{"compound": "La3Cd4", "space_group": "Immm, No. 71", "method": "r2SCAN", "E_form [eV per atom]": -0.36}
{"compound": "SiPtGe", "space_group": "Pnma, No. 62", "method": "PET-OMat-S (machine-learned potential)", "remark": "doubtful: it relaxed to a cell whose proportions differ from the given one's by over 8%", "mean atomic volume [Å^3/atom]": 18.3}
{"compound": "LaCoO3", "space_group": "Imma", "system": "at 3 GPa", "experimental value": "LaCoO3 (phase not stated): saturation moment per atom = 0.12 μB (10 K, tensile-strained epitaxial film on LSAT(110), magnetization curve)", "method": "SOGGA", "net spin moment [μB per atom]": 0.22}
{"compound": "YbRuIn2", "space_group": "Cmcm, No. 63", "system": "same cell size and shape as YbNiIn2", "method": "HSEsol", "DOS near EF (about ±0.2 eV) [states/eV per atom]": 0.569}
{"compound": "Rb2BaCd2S4", "space_group": "C2/m, No. 12", "method": "PET-MAD-S 1.6 (machine-learned potential)", "E_form [eV per atom]": -1.40}
{"compound": "CaCo2Ge2", "space_group": "I4/mmm, No. 139", "method": "HSE06", "calculated VBM–CBM gap [eV]": 0.00}
{"compound": "Ti2ZnGa3", "space_group": "Cmmm, No. 65", "method": "HSE06", "DOS near EF (about ±0.2 eV) [states/eV per atom]": 0.307, "GH [GPa]": 80.88, "Young's modulus (Voigt–Reuss–Hill average) [GPa]": 197.6, "Poisson's ratio from the Hill-averaged bulk and shear moduli": 0.222, "longitudinal acoustic velocity (polycrystalline average) [km/s]": 5.809, "vt (polycrystal) [km/s]": 3.474}
{"compound": "nickel disilicide (NiSi2)", "space_group": "C2/m, No. 12", "method": "PBEsol", "DOS near EF (about ±0.2 eV) [states/eV per atom]": 0.308}
{"compound": "TaV2Cr4Mo", "space_group": "Pmmm, No. 47", "method": "MACE-MPA-0 (machine-learned potential)", "mean atomic volume [Å^3/atom]": 13.5}
{"compound": "α-tungsten(VI) oxide", "space_group": "P4/ncc, No. 130", "system": "uniaxially strained by -0.75% along [001]", "experimental value": "unstrained WO3 (P21/c): smallest direct gap = 3.5 eV (direct optical gap, photoelectrochemical)", "method": "HSE06", "calculated lowest direct band-gap energy E_dir [eV]": 2.135, "median photon energy of the optical transitions [eV]": 5.776}
{"compound": "ordered CdS0.5Se0.5", "space_group": "P4/mmm, No. 123", "method": "r2SCAN", "D_calc [g cm⁻³]": 6.406, "average nearest-neighbour interatomic distance [Å]": 2.789, "lattice parameter along the a axis [Å]": 3.951, "unit cell dimension c [Å]": 5.578, "⟨dNN⟩ (Cd site, 6-fold coordination) [Å]": 2.792}
{"compound": "V4Mn5", "space_group": "I4/mmm, No. 139", "system": "shear strain of +3% between the [001] and [100] directions", "method": "PBEsol", "DOS near EF (about ±0.2 eV) [states/eV per atom]": 0.972, "strain-induced change in total energy [meV per atom]": 2.958, "shear stress [GPa]": 2.784}
{"compound": "Sr5Bi2OTe", "space_group": "P4/mmm, No. 123", "system": "same cell size and shape as Sr5Bi2OSe", "method": "DSH", "calculated VBM–CBM gap [eV]": 1.35}
{"compound": "Hg2Zn2SeTe3", "space_group": "P-4m2, No. 115", "method": "AK13", "calculated VBM–CBM gap [eV]": 0.70}
{"compound": "BaPbCl4", "space_group": "P4/mmm, No. 123", "method": "r2SCAN", "mean atomic volume [Å^3/atom]": 30.7}
{"compound": "GaAlPAs", "space_group": "P3m1, No. 156", "system": "under biaxial strain of +3% in the (0001) plane, other dimensions fixed", "method": "HSE06", "me* [m_e]": 0.12}